Within HSE06 on r²SCAN geometries, a Ga atom (bonded to 4 O; 3.78 Å from the defect) at an O vacancy (charge +2; the missing O was bonded to 1 In and 2 Ga; nearest metals Ga at 2.2 Å, In at 2.5 Å, Ga at 2.7 Å, Ga at 3.2 Å and In at 3.7 Å) in melt-quenched amorphous InGaZnO4 (quench rate 3 K/ps) (remark: such values missed their lab check; a learned potential made the glass; includes a lasting rearrangement of the glass) is found to have a quadrupole coupling C_Q of ⁷¹Ga of 6.2 MHz.
Within HSE06 on r²SCAN geometries, a Ga atom (bonded to 4 O; 3.59 Å from the defect) at interstitial H (charge -1; as H on metal; nearest metals Zn at 1.6 Å, Ga at 1.9 Å, Zn at 2.3 Å, Ga at 2.8 Å and Ga at 3.0 Å) in amorphous oxide with a metal composition of In:Ga:Zn = 2:3:1 (remark: such values missed their lab check; a learned potential made the glass; usually not the lowest form at this charge) is found to have a quadrupole coupling C_Q of ⁷¹Ga of 20.0 MHz.
A Ga atom (bonded to 4 O; 2.48 Å from the defect) at an O vacancy holding one H (charge +1; as H on metal; the missing O was bonded to 3 Ga; nearest metals Ga at 2.0 Å, Ga at 2.4 Å, Ga at 2.5 Å, Ga at 3.1 Å and Zn at 3.5 Å) in amorphous Ga-Zn-O with Ga:Zn = 5:1 was studied in r²SCAN (remark: such values missed their lab check; a learned potential made the glass), where its quadrupole coupling C_Q of ⁷¹Ga equals -26.8 MHz and its field-gradient asymmetry η equals 0.64.
A Ga atom (bonded to 4 O at 1.83 to 1.86 Å) (the 2nd highest in coupling of 3 such) in amorphous In-Ga-Zn oxide (In:Ga:Zn = 2:2:1) (defect-free, quenched sample 8) was studied in r²SCAN with semicore states (remark: such values missed their lab check; a learned potential made the glass), where its quadrupole coupling C_Q of ⁷¹Ga equals 7.1 MHz.
A Ga atom (bonded to 4 O; 3.20 Å from the defect) at interstitial H (charge +1; as a hydroxyl; nearest metals Ga at 2.3 Å, Ga at 2.3 Å, Ga at 2.8 Å, Ga at 2.8 Å and Ga at 3.2 Å) in Ga2O3 (amorphous) was studied in LAK on r²SCAN geometries (remark: such values missed their lab check; a learned potential made the glass), where its quadrupole coupling C_Q of ⁷¹Ga equals 10.5 MHz.
Within HSE06 on r²SCAN geometries, a Ga atom (bonded to 5 O and 1 H; to 6 O without the defect; 1.98 Å from the defect) at an O vacancy holding one H (charge -1; as H on metal; the missing O was bonded to 3 Ga; nearest metals Ga at 1.9 Å, Ga at 2.0 Å, Ga at 2.6 Å, Ga at 3.2 Å and Ga at 3.4 Å) in amorphous In-Ga-O with In:Ga = 1:5 (remark: such values missed their lab check; a learned potential made the glass; metals trap two of the electrons, and in HSE06 such forms are almost never as stable as charge +1) is found to have a quadrupole coupling C_Q of ⁷¹Ga of 27.6 MHz.
Within LAK on r²SCAN geometries, a Ga atom (bonded to 4 O; to 5 O without the defect; 2.37 Å from the defect) at an O vacancy holding one H (charge +1; as H on metal; the missing O was bonded to 1 In, 2 Ga and 1 Zn; nearest metals Zn at 1.9 Å, In at 2.0 Å, Ga at 2.4 Å, Ga at 2.9 Å and Ga at 3.2 Å) in amorphous In-Ga-Zn oxide (In:Ga:Zn = 1:2:1) (remark: such values missed their lab check; a learned potential made the glass; includes a lasting rearrangement of the glass) is found to have a quadrupole coupling C_Q of ⁷¹Ga of 24.2 MHz.
A Ga atom (bonded to 4 O; 2.49 Å from the defect) at interstitial H (charge -1; as a hydroxyl; nearest metals Ga at 2.5 Å, Ga at 2.5 Å, Zn at 2.5 Å, Zn at 2.6 Å and Zn at 2.8 Å) in amorphous Ga-Zn-O with Ga:Zn = 1:1 was studied in LAK on r²SCAN geometries (remark: such values missed their lab check; a learned potential made the glass; metals trap two of the electrons, and in HSE06 such forms are almost never as stable as charge +1), where its quadrupole coupling C_Q of ⁷¹Ga equals 18.5 MHz.
Within LAK on r²SCAN geometries, a Ga atom (bonded to 4 O; 3.99 Å from the defect) at an O vacancy (charge 0; the missing O was bonded to 1 In and 2 Zn; nearest metals In at 1.8 Å, Zn at 1.8 Å, Zn at 2.2 Å, Zn at 2.8 Å and In at 3.4 Å) in amorphous oxide with a metal composition of In:Ga:Zn = 1:1:2 (remark: such values missed their lab check; a learned potential made the glass; the sign means little, as η is near 1) is found to have a quadrupole coupling C_Q of ⁷¹Ga of -13.7 MHz.
Within LAK on r²SCAN geometries, a Ga atom (bonded to 4 O; 3.67 Å from the defect) at an O vacancy (charge 0; the missing O was bonded to 2 Ga and 1 Zn; nearest metals Ga at 1.6 Å, Ga at 1.7 Å, Zn at 1.8 Å, Ga at 3.7 Å and Zn at 3.9 Å) in amorphous In-Ga-Zn oxide (In:Ga:Zn = 1:3:2) (remark: such values missed their lab check; a learned potential made the glass) is found to have a quadrupole coupling C_Q of ⁷¹Ga of -18.6 MHz.
A Ga atom (bonded to 4 O; 3.73 Å from the defect) at an O vacancy (charge +2; the missing O was bonded to 1 In, 1 Ga and 2 Zn; nearest metals Ga at 2.0 Å, Zn at 2.1 Å, Zn at 2.6 Å, In at 2.7 Å and Zn at 3.2 Å) in amorphous oxide with a metal composition of In:Ga:Zn = 1:1:4 was studied in r²SCAN (remark: such values missed their lab check; a learned potential made the glass; includes a lasting rearrangement of the glass), where its quadrupole coupling C_Q of ⁷¹Ga equals 9.3 MHz and its field-gradient asymmetry η equals 0.44.
Within r²SCAN, a Ga atom (bonded to 4 O; 3.17 Å from the defect) at interstitial H (charge -1; as H on metal; nearest metals Ga at 1.8 Å, In at 2.0 Å, Zn at 2.5 Å, In at 3.1 Å and Ga at 3.2 Å) in amorphous oxide with a metal composition of In:Ga:Zn = 2:1:1 (remark: such values missed their lab check; a learned potential made the glass; usually not the lowest form at this charge) is found to have a quadrupole coupling C_Q of ⁷¹Ga of 19.7 MHz and a field-gradient asymmetry η of 0.41.
Within LAK on r²SCAN geometries, a Ga atom (neighbours O at 1.77, 1.82 and 1.83 Å; H at 1.67 Å; nearest metal Zn at 2.86 Å; 1.67 Å from the defect) at an O vacancy holding one H (charge -1; as H on metal; the missing O was bonded to 1 In, 1 Ga and 2 Zn; nearest metals Zn at 1.9 Å, Ga at 1.9 Å, In at 2.2 Å, Zn at 2.3 Å and Zn at 3.4 Å) in amorphous oxide with a metal composition of In:Ga:Zn = 5:1:6 (remark: such values missed their lab check; a learned potential made the glass; it may ionize in a larger cell; metals trap two of the electrons, and in HSE06 such forms are almost never as stable as charge +1) is found to have a quadrupole coupling C_Q of ⁷¹Ga of 25.7 MHz and a field-gradient asymmetry η of 0.43.
A Ga atom (bonded to 4 O; 3.80 Å from the defect) (the lower in coupling of 2 such) at an O vacancy holding one H (charge -1; as H on metal; the missing O was bonded to 4 Zn; nearest metals Zn at 1.6 Å, Zn at 1.8 Å, Zn at 1.9 Å, Zn at 2.1 Å and Zn at 2.9 Å) in amorphous Ga-Zn oxide (Ga:Zn = 1:2) was studied in r²SCAN (remark: such values missed their lab check; a learned potential made the glass; it may ionize in a larger cell; metals trap two of the electrons, and in HSE06 such forms are almost never as stable as charge +1), where its quadrupole coupling C_Q of ⁷¹Ga equals -11.2 MHz and its field-gradient asymmetry η equals 0.08.